Simulation summary

Q: What does r2SCAN+rVV10 give for Ir(111) + 5.2 S/nm² (adsorbed on the bare surface) (0.76 nm² surface cell) (remark: from a provisional projection)?
A: The back-bond strength as mean ICOHP before modification, Ir–Ir bonds that stay intact at surface Ir bonding to 1 added S is -1.53 eV and the ⟨ICOHP⟩ of intact Ir–Ir backbonds, after modification, surface Ir with 1 added S is -1.41 eV.

Q: What does DFT-r2SCAN give for Ni-terminated δ-Ni2Si(001) with a flat, clean surface (terminated with the top layer 0.64 Å above the next ((Si)) layer, (1×1) surface cell)?
A: The top interlayer relaxation Δd12 (negative = contraction) is -31.3 %.

Task: estimate the DFT-HSE06 result for orthorhombic ZrRuP (space group Pnma) (r2SCAN cell and atomic positions, with c > a > b).
Answer: specific Sharvin conductance, (001) plane 0.455 ×10¹⁵ S/m², specific Sharvin conductance, (100) plane 0.383 ×10¹⁵ S/m², specific Sharvin conductance, (010) plane 0.408 ×10¹⁵ S/m², specific Sharvin conductance, (110) plane 0.371 ×10¹⁵ S/m², specific Sharvin conductance, (101) plane 0.434 ×10¹⁵ S/m² and specific Sharvin conductance, (011) plane 0.430 ×10¹⁵ S/m²

Q: What does DFT-HSE06 give for V_O near the HfO2/Si(001) interface (bottom Si(001)/a-HfO2 interface #2, 2.6 Å into the a-HfO2, site bonded to 3 Hf) (remark: one site in one model; one charge is only metastable; the glass itself may hold the carrier; a lower structure may be missing; this method missed its lab check; includes rebonding)?
A: The charge transition level above the Si VBM for +1 → +2, at the fixed geometry of the initial charge state is -0.02 eV, the Franck-Condon shift in the final state of the +1 → +2 charge transition is 1.33 eV and the configuration-coordinate difference ΔQ between the +2 and +1 charge states is 7.1 amu^½ Å.

Q: What does DFT-r2SCAN give for oxygen atom at a regular site near the amorphous SiO2/amorphous InGaZnO4 interface (3.2 Å into the amorphous SiO2 from interface 1, total charge +1, reaction: O-H → H on another O, sought towards the channel's middle) (remark: one path at one site in one model; may include a change elsewhere in the stack; only H's modes are counted; not checked against measurements)?
A: The ZPE(TS) − ZPE(initial state), H isotope is -0.119 eV, the ZPE correction to the forward barrier (D) is -0.084 eV, the ΔE_ZPE,rev (H) is -0.118 eV, the zero-point shift of the backward barrier, ²H is -0.084 eV, the zero-point energy correction to the reaction energy, with hydrogen is 0.000 eV and the zero-point energy correction to the reaction energy, with deuterium is 0.000 eV.

Q: What does CCSD(T)//ωB97X-D3(BJ) give for the dissociation of an isolated C2F molecule into CF and C⁻ upon capture of a free electron (parent molecule: fluoroethynyl radical) (remark: not checked against measurements)?
A: The thermodynamic threshold (T = 0 K) is 3.86 eV.

Task: estimate the r2SCAN + Landauer transport result for Ag at the (10-11)[1-210] symmetric tilt grain boundary in hcp Ru (substituting for Ru, 2.53 solute atoms per nm²) (remark: this method missed its lab check on pure metals' clean boundaries; may not be converged).
Answer: additional specific resistance due to the solute 0.183 fΩ m², resistance-area product 0.467 fΩ m², average reflection probability R 43.1 % and specific Landauer conductance (per unit area) 0.9229 ×10¹⁵ S/m²

Q: What does ωB97X-D3(BJ) give for the first-order saddle point on the gas-phase potential energy surface for MoOF4 + SiH3OH → MoO(OSiH3)F3 + HF (singlet path; second reactant: a molecular model of a lone silanol, in its smallest model; surface modeled: silica)?
A: The length of the forming H–F bond is 1.21 angstrom and the MBO of the forming H–F bond is 0.42.